DFT results

Task: estimate the PET-OMAD-S (machine-learned potential) result for SiSH2 (P4/mmm, No. 123).
Answer: lowest q = 0 optical phonon frequency ν_opt (minus sign if imaginary) -134.7 cm^-1

Q: What does PBEsol give for a sheet of ScTeCl (+3% biaxial strain in its plane)?
A: The lowest q = 0 optical phonon frequency ν_opt (minus sign if imaginary) is 121.5 cm^-1.

Q: What does PBE give for MgY2Te4 (P-6m2, No. 187) (+1% biaxial strain in the (0001) plane)?
A: The lowest q = 0 optical phonon frequency ν_opt (minus sign if imaginary) is 29.73 cm^-1.

Task: estimate the r2SCAN result for rock-salt caesium bromide (-4.5% biaxial strain in the (001) plane, other dimensions held).
Answer: lowest q = 0 optical phonon frequency ν_opt (minus sign if imaginary) 68.26 cm^-1

Q: What does MACE-MPA-0 (machine-learned potential) give for ScAlNb2O8 (Cm, No. 8)?
A: The lowest q = 0 optical phonon frequency ν_opt (minus sign if imaginary) is 98.50 cm^-1.

Task: estimate the MACE-MPA-0 (machine-learned potential) result for Sr2HfTaO6 (I4/m, No. 87).
Answer: lowest q = 0 optical phonon frequency ν_opt (minus sign if imaginary) -44.82 cm^-1

Task: estimate the PBEsol result for Ga2NSb (P-4m2).
Answer: lowest q = 0 optical phonon frequency ν_opt (minus sign if imaginary) 70.26 cm^-1

Q: What does PET-OMat-S (machine-learned potential) give for NbWCN (Pmm2, No. 25)?
A: The lowest q = 0 optical phonon frequency ν_opt (minus sign if imaginary) is 198.0 cm^-1.

Q: What does MACE-MPA-0 (machine-learned potential) give for ordered Sc0.4In0.2Al0.4N (R-3m, No. 166) (+1% uniaxial strain along [0001])?
A: The lowest q = 0 optical phonon frequency ν_opt (minus sign if imaginary) is 93.65 cm^-1.

Q: What does PBEsol give for ordered Mg0.5Zn0.5O (P3m1, No. 156) (+3% biaxial strain in the (11-20) plane, other dimensions held)?
A: The lowest q = 0 optical phonon frequency ν_opt (minus sign if imaginary) is 131.1 cm^-1 and the average high-frequency dielectric constant is 3.912.

Q: What does PBEsol give for L12 Au3Ni (at 8 GPa)?
A: The lowest q = 0 optical phonon frequency ν_opt (minus sign if imaginary) is 102.0 cm^-1.

Task: estimate the GFN1-xTB (tight binding) result for ordered TiS1.25Se0.75 (P3m1, No. 156) (remark: doubtful: it relaxed to a cell whose proportions differ from the given one's by over 8%).
Answer: lowest q = 0 optical phonon frequency ν_opt (minus sign if imaginary) -38.76 cm^-1

Q: What does PBEsol give for HInO2 (Pmn2_1, No. 31)?
A: The lowest q = 0 optical phonon frequency ν_opt (minus sign if imaginary) is 99.37 cm^-1, the average high-frequency dielectric constant is 4.275 and the mean long-wavelength refractive index is 2.067.

Q: What does PBEsol give for zinc-blende boron monophosphide (F-43m, No. 216) (+2.4% biaxial strain in the (110) plane, other dimensions held)?
A: The lowest q = 0 optical phonon frequency ν_opt (minus sign if imaginary) is 758.5 cm^-1, the average high-frequency dielectric constant is 9.384 and the mean long-wavelength refractive index is 3.063.
In experiments on unstrained BP (F-43m), the refractive index is 3.25 (at 589 nm). In experiments on unstrained BP (zinc-blende, F-43m), the electronic permittivity is 8.2.

Task: estimate the PET-OMat-S (machine-learned potential) result for ordered Si2.5Ge0.5P4 (Pm, No. 6).
Answer: lowest q = 0 optical phonon frequency ν_opt (minus sign if imaginary) -142.8 cm^-1

Q: What does PET-OMat-S+D3(BJ) (machine-learned potential) give for ordered Cd0.5Zn0.5Se0.5Te0.5 (Pmm2, No. 25)?
A: The lowest q = 0 optical phonon frequency ν_opt (minus sign if imaginary) is 41.20 cm^-1.

Q: What does MACE-MPA-0 (machine-learned potential) give for cubic BaZrO3 (Pm-3m) (+3% biaxial strain in the (001) plane)?
A: The lowest q = 0 optical phonon frequency ν_opt (minus sign if imaginary) is -57.30 cm^-1.

Task: estimate the PET-OMat-S (machine-learned potential) result for titanium(IV) oxide (TiO2) (P6_222, No. 180).
Answer: lowest q = 0 optical phonon frequency ν_opt (minus sign if imaginary) -39.34 cm^-1

Task: estimate the r2SCAN result for KCaCO3F (P-6m2) (on the lattice of KSrCO3F).
Answer: lowest q = 0 optical phonon frequency ν_opt (minus sign if imaginary) -41.26 cm^-1, average high-frequency dielectric constant 2.230, mean long-wavelength refractive index 1.493 and double refraction (ne − no) -0.116

Task: estimate the PET-OMat-S (machine-learned potential) result for Ga3Al5N3As5 (Cm, No. 8).
Answer: lowest q = 0 optical phonon frequency ν_opt (minus sign if imaginary) 56.18 cm^-1

Q: What does PET-OMat-S+D3(BJ) (machine-learned potential) give for scandium(III) fluoride (ScF3) (P-3m1, No. 164) (at 12 GPa)?
A: The lowest q = 0 optical phonon frequency ν_opt (minus sign if imaginary) is 176.0 cm^-1.

Q: What does PET-OMat-S+D3(BJ) (machine-learned potential) give for antifluorite Li2Te (Fm-3m)?
A: The lowest q = 0 optical phonon frequency ν_opt (minus sign if imaginary) is 275.1 cm^-1.

Task: estimate the PBEsol result for ordered Hf0.25Ti0.75O2 (P-4m2, No. 115) (on the lattice of HfZr3O8).
Answer: lowest q = 0 optical phonon frequency ν_opt (minus sign if imaginary) -163.9 cm^-1 and average high-frequency dielectric constant 7.800

Q: What does MACE-MPA-0+D3(BJ) (machine-learned potential) give for MgAl2S2Se2 (R-3m, No. 166) (-2.4% biaxial strain in the (0001) plane, other dimensions held)?
A: The lowest q = 0 optical phonon frequency ν_opt (minus sign if imaginary) is 44.11 cm^-1.

Task: estimate the GFN1-xTB (tight binding) result for wurtzite aluminum monophosphide (-1.2% biaxial strain in the (11-20) plane).
Answer: lowest q = 0 optical phonon frequency ν_opt (minus sign if imaginary) 90.71 cm^-1

Task: estimate the SevenNet-l3i5 (machine-learned potential) result for Ba2TiWO6 (P4/mmm, No. 123).
Answer: lowest q = 0 optical phonon frequency ν_opt (minus sign if imaginary) -226.0 cm^-1

Task: estimate the r2SCAN result for Ag3In (P-3m1, No. 164).
Answer: lowest q = 0 optical phonon frequency ν_opt (minus sign if imaginary) 45.22 cm^-1

Q: What does RPBE give for PbSn2SSe2 (P-3m1, No. 164)?
A: The lowest q = 0 optical phonon frequency ν_opt (minus sign if imaginary) is -35.48 cm^-1.

Task: estimate the optB88-vdW result for 2H-tungsten(IV) selenide (P6_3/mmc, No. 194) (-2.4% biaxial strain in the (0001) plane).
Answer: lowest q = 0 optical phonon frequency ν_opt (minus sign if imaginary) 22.22 cm^-1

Task: estimate the PBE result for B20 cobalt monosilicide (P2_13, No. 198).
Answer: lowest q = 0 optical phonon frequency ν_opt (minus sign if imaginary) 188.1 cm^-1

Q: What does PET-OMAD-S (machine-learned potential) give for ordered Cd0.5Zn0.5Te (R3m, No. 160)?
A: The lowest q = 0 optical phonon frequency ν_opt (minus sign if imaginary) is 36.33 cm^-1.

Q: What does PET-OMat-S (machine-learned potential) give for WNb3 (P4/mmm, No. 123) (+1.6% biaxial strain in the (100) plane)?
A: The lowest q = 0 optical phonon frequency ν_opt (minus sign if imaginary) is 126.9 cm^-1.